DFT results

r2SCAN+rVV10 run on amorphous HfO2, initial OH coverage 6.7 nm⁻², adsorbed HCl amount 3.3 nm⁻², 1.20 nm^2 surface supercell (remark: a rebuilt layer, which a real surface needn't reach; from a provisional projection; one patch of a glass that a learned potential made) finished: mean ICOHP of the intact back bonds to Hf before the modification (lifted surface O bonded to 1 H of the added atoms) = -4.53 eV, mean ICOHP of the intact back bonds to Hf after the modification (lifted surface O bonded to 1 H of the added atoms) = -3.25 eV